{"formula": "Sr4OI6", "sg": "P63mc, no. 186", "xc": "r2SCAN+rVV10", "specific heat at constant volume at 298 K [kJ/(kg K)]": 0.235}
{"formula": "ordered Mg0.5Hg0.5Se", "sg": "P1, no. 1", "xc": "r2SCAN+rVV10", "specific heat at constant volume at 298 K [kJ/(kg K)]": 0.247}
{"formula": "LiTlHPO3", "sg": "C2, no. 5", "xc": "r2SCAN+rVV10", "specific heat at constant volume at 298 K [kJ/(kg K)]": 0.383}
{"formula": "MgCdTe2", "sg": "I-42d", "xc": "r2SCAN+rVV10", "specific heat at constant volume at 298 K [kJ/(kg K)]": 0.244}
{"formula": "Ba2H3I", "sg": "P-3m1", "xc": "r2SCAN", "specific heat at constant volume at 298 K [kJ/(kg K)]": 0.259}
{"formula": "Nd2HfS5", "sg": "Pnma", "xc": "r2SCAN", "specific heat at constant volume at 298 K [kJ/(kg K)]": 0.292}
{"formula": "CuBS2", "sg": "I-42d, no. 122", "xc": "r2SCAN", "specific heat at constant volume at 298 K [kJ/(kg K)]": 0.562}
{"formula": "HgP2", "sg": "Pna21, no. 33", "xc": "r2SCAN", "specific heat at constant volume at 298 K [kJ/(kg K)]": 0.251}
{"formula": "AgGaGeO4", "sg": "I-4, no. 82", "xc": "r2SCAN", "specific heat at constant volume at 298 K [kJ/(kg K)]": 0.421}
{"formula": "YMgAlS4", "sg": "Imma, no. 74", "xc": "r2SCAN", "specific heat at constant volume at 298 K [kJ/(kg K)]": 0.579}
{"formula": "AgNiRuF6", "sg": "P-31c, no. 163", "xc": "r2SCAN+U", "specific heat at constant volume at 298 K [kJ/(kg K)]": 0.504}
{"formula": "AgGa(SeO4)2", "sg": "C2/m", "xc": "r2SCAN", "specific heat at constant volume at 298 K [kJ/(kg K)]": 0.477}
{"formula": "AlPS4", "sg": "P-42c, no. 112", "xc": "r2SCAN+rVV10", "specific heat at constant volume at 298 K [kJ/(kg K)]": 0.659}
{"formula": "Ca5Zr3F22", "sg": "P21212", "xc": "r2SCAN", "specific heat at constant volume at 298 K [kJ/(kg K)]": 0.709}
{"formula": "CaSnSe3", "sg": "R-3, no. 148", "xc": "r2SCAN+rVV10", "specific heat at constant volume at 298 K [kJ/(kg K)]": 0.302}
{"formula": "SrCu2(BO3)2", "sg": "I-42m, no. 121", "xc": "r2SCAN", "specific heat at constant volume at 298 K [kJ/(kg K)]": 0.552}